[B3LYP] BIMg₂N₂ in #15: lowest optical phonon frequency at Γ (imaginary shown as negative) = 64.01 1/cm
[optB88-vdW] PtTe in R-3m, +0.8% biaxial strain in the (0001) plane: density of states N(E) averaged over approximately EF ± 0.2 eV = 0.530 states/eV per atom, Fermi velocity averaged over the Fermi surface = 6.962 10⁵ m/s, strain energy per atom = 1.544 meV atom⁻¹, average of the two in-plane principal stresses (tension taken as positive) = 1.122 GPa
[DFT (r2SCAN)] ordered Sn₀.₅Ge₀.₅O₂ in #119, -2.4% (001) biaxial strain, out-of-plane dimension fixed: ⟨dNN⟩ = 1.895 Å, shortest center-to-vertex distance in the Ge coordination polyhedron = 1.859 Å, maximum first-shell bond length around germanium = 1.913 Å
[DFT (PBEsol)] CaLaPdAg in F-43m: elastic constant C44 = 22.26 GPa, unscreened plasma energy averaged over polarisation directions = 4.579 eV, direction-averaged ρλ = 12.76 10⁻¹⁶ Ω m², VRH Poisson's ratio = 0.345, speed of sound (longitudinal, polycrystalline) = 3.650 km/s, aggregate shear-wave velocity VS = 1.777 km/s
[hybrid DFT (HSE06)] Cs₂F₆LiNa₃ in #5 (remark: doubtful: it includes the strain energy of another functional's geometry): ΔEf = -2.8 eV per atom
[vdW-DF] Ga₂Ir₂La in #139 (remark: doubtful: it includes the strain energy of another functional's geometry): ΔEf = -0.7 eV per atom
[hybrid DFT (HSE06)] CMo₂Si in #194: ΔEf = -0.1 eV per atom
[GFN1-xTB (tight binding)] β-CSi, +0.5% biaxial strain parallel to (111): strain energy per atom = 0.860 meV atom⁻¹, average of the two in-plane principal stresses (tension taken as positive) = 2.440 GPa
[DFT (r2SCAN)] CaO₆Sr₅ in #12: lowest optical phonon frequency at Γ (imaginary shown as negative) = 112.7 1/cm, orientationally averaged electronic relative permittivity εr,∞ = 3.524, direction-averaged n(0) = 1.877
[DFT (PBEsol)] AuMgSr₂ in #160: lowest optical phonon frequency at Γ (imaginary shown as negative) = 62.38 1/cm, ab-plane electron-phonon resistivity at 300 K = 25.12 micro-ohm cm, ρph(300 K) along c = 29.89 micro-ohm cm, λe-ph = 0.319, average distance an electron travels between collisions at 300 K = 7.413 nm
[DFT (PBEsol)] Hf₂KN₃ in #164: harmonic mean of the directional hole effective masses = 0.449 m0, polycrystalline shear modulus in the Voigt-Reuss-Hill approximation = 87.92 GPa, Young's modulus (Voigt–Reuss–Hill average) = 219.0 GPa, elastic constant C11 = 348.6 GPa, elastic constant C12 = 103.0 GPa
[BLYP] C40 CrSi₂ in #180, -2% biaxial strain parallel to (0001): theoretical band-gap energy = 0.4 eV; vs observed: unstrained CrSi2 (C40 hexagonal, P6222): band gap = 0.35 eV (indirect)